formula, functional, relative total energy (P21/c phase taken as zero) [meV per atom]
t-HfO2, LDA, 38.18